Crystal; System; Method; Remark; Result
indium-doped wurtzite Al₀.₇₅Sc₀.₂₅N (16.7% of cation sites); cell and ions relaxed to zero stress, one Al₂₈Sc₁₂In₈N₄₈ SQS cell, single ferroelectric domain; LDA; the same calculation in r2SCAN+rVV10 missed its lab check; "33 component of the piezoelectric strain tensor d 15.4 pm/V; 31 component of the piezoelectric strain tensor d -6.1 pm/V; 15 component of the piezoelectric strain tensor d -4.0 pm/V; clamped-film piezoelectric coefficient d33,f along c 8.76 pm/V"
Pca2₁ Hf₀.₅Zr₀.₅O₂ with 9.38% Cd on cation sites, compensated by vacancies on 4.69% of O sites; fully relaxed, single Zr₁₅Hf₁₄Cd₃O₆₁ SQS; r2SCAN+rVV10; "the polar phase is strongly distorted; a more distorted form of the stress-free polar phase is lower; linear only in small fields"; "direction-averaged clamped-strain static permittivity 28.5; εaa(0) at fixed strain, a being the long axis 22.3; strain-clamped static dielectric constant εbb 28.9; static dielectric constant along the polar c axis at fixed strain 34.3"
bare Pt(111); "MoO2Cl2 adsorbed on a full inhibitor layer of aniline (bound by aniline → aniline*; 1.8 per nm²), less one molecule per cell,, 1.67 nm² cell"; r2SCAN+rVV10; not checked against measurements; molecular ΔE_ads (negative for binding) -2.08 eV
gaseous GeF4(NMe3)⁻; doublet, anion of: tetrafluoro(trimethylamine)germanium; ωB97X-D3(BJ); -; "maximum Hirshfeld net spin (α − β) at any one fluorine centre 0.13; Hirshfeld spin population on the trimethylamine ligand 0.1"